First-principles data

PBEsol run on CdHgZn3Se5 (Cm) (remark: doubtful) finished: extinction coefficient κ (λ = 589 nm) = 0.423
r²SCAN run on Nb₃GaC (Cmcm) (remark: doubtful: two programs disagree under PBEsol) finished: extinction coefficient κ (λ = 589 nm) = 3.123
r²SCAN run on CsHg2TlTe4 (I222) (remark: doubtful: two programs disagree under PBEsol) finished: extinction coefficient κ (λ = 589 nm) = 1.012
PBEsol run on Ga3InAs3Sb (Cm) (remark: doubtful) finished: extinction coefficient κ (λ = 589 nm) = 1.751
HSE06 run on SnSO (P2₁3) (remark: doubtful) finished: extinction coefficient κ (λ = 589 nm) = 0.344
r²SCAN+D4 run on ordered Bi₂Se₀.₅Te₂.₅ (P2/m) (remark: doubtful) finished: extinction coefficient κ (λ = 589 nm) = 3.434
r²SCAN-L run on zincblende HgTe, antimony substituting for mercury (SbHg), 25% Sb doping (remark: doubtful) finished: extinction coefficient κ (λ = 589 nm) = 1.698, refractive index at 193 nm = 1.224
HSE06 run on ordered Cd₀.₂Hg₀.₂Mg₀.₅Zn₀.₁Se (Pm) (remark: doubtful) finished: extinction coefficient κ (λ = 589 nm) = 0.260
r²SCAN run on PtAuB₂ (F222) (remark: doubtful) finished: extinction coefficient κ (λ = 589 nm) = 1.999
SCAN+rVV10 run on Li2RhAl (F-43m) (remark: doubtful) finished: extinction coefficient κ (λ = 589 nm) = 3.855
PBEsol run on Mg2ZrAg2Ga2 (C2/m) (remark: doubtful: two programs disagree under PBEsol) finished: extinction coefficient κ (λ = 589 nm) = 2.892
HSEsol run on Si2Sb2Te3S3 (P1) (remark: doubtful) finished: extinction coefficient κ (λ = 589 nm) = 1.248